DFT results

crystal  symmetry  case  functional  remark  result
Cu2SnSe2S  Cmc21  -  r²SCAN  -  D_calc 5.44 g/cm3; decomposition energy (negative if stable) 41 meV atom⁻¹; cohesive energy per atom 3.52 eV/atom
Bi2AlSe2BrCl4  P-1, #2  -  HSE  -  theoretical minimum direct energy gap 2.33 eV
Cu2CdSnSeS3(100) surface  Cm, #8  -  r²SCAN  may be polar  E_surf 0.5 J/m2
CaFe2O4-type SrY2O4  -  temperature: 600  HSE  -  lattice thermal conductivity (LTC) along the highest-LTC direction, HSE06-BTE, 600 K 3.25 W/mK; average isotopically pure lattice thermal conductivity at 600 K (BTE, HSE06) 2.14 W/mK; 4ph share of the total scattering rate of heat-carrying phonons at 600 K (HSE06 phonon BTE) 21.0 %; mean free path above which phonons carry half of the heat at 600 K (Boltzmann transport, HSE06) 6.4 nm; phonon thermal conductivity along a at 600 K from the BTE with HSE06 force constants 1.63 W/mK; b-axis lattice thermal conductivity at 600 K (HSE06, phonon BTE) 3.25 W/mK
orthorhombic GdAlO3  -  -  derived from displacements and Berry phases for the dielectric response (r2SCAN)  -  average frequency ω_avg of the polar lattice vibrations 230 cm⁻¹
ZnAlAsSe  R3m, #160  -  G₀W₀@r2SCAN (with r2SCAN's spin-orbit coupling added)  -  theoretical lowest direct energy gap at the G0W0 level including spin–orbit interaction 2.67 eV; theoretical difference between the direct and fundamental band gaps (G0W0+SOC) 0.00 eV
CdZn4Te5  I-4  (130) surface  r2SCAN+rVV10  -  E_surf 0.5 J/m2
TiNb2O6  P321, #150  -  r²SCAN  -  largest atomic magnetic moment 0.57 Bohr magnetons; saturation magnetization 0.23 T; energy of the lowest non-ferromagnetic order relative to the ferromagnetic state 38 meV per magnetic atom
Sc2Zn16Ge  R3m, #160  -  r2SCAN, with independent particles  -  film extinction coefficient at 193 nm 2.21; refractive index n of the film at 193 nm 0.40
MgAl2GeN4  Pmn21, #31  temperature: 300  r²SCAN  -  maximum directional lattice thermal conductivity at 300 K from the Boltzmann transport equation with r2SCAN 94.17 W/mK; direction-averaged phonon thermal conductivity of the isotopically pure crystal at 300 K from the Boltzmann transport equation with r2SCAN 98.87 W/mK; four-phonon contribution to the total scattering rate of heat-carrying phonons at 300 K (BTE, r2SCAN) 1.6 %; phonon mean free path at 50% cumulative lattice thermal conductivity at 300 K (BTE, r2SCAN) 355.6 nm; κ_lat along the a axis at 300 K from the phonon Boltzmann equation in r2SCAN 94.17 W/mK; b-axis lattice thermal conductivity at 300 K from the Boltzmann transport equation with r2SCAN 82.98 W/mK
rhombohedral C60 polymer (C)  -  -  G₀W₀@r2SCAN  -  theoretical lowest direct energy gap at the G0W0 level including spin–orbit interaction 1.81 eV; theoretical difference between the direct and fundamental band gaps (G0W0+SOC) 0.09 eV
CuHgInTe3(100) surface  Cm, #8  -  r2SCAN+rVV10  -  E_surf 0.4 J/m2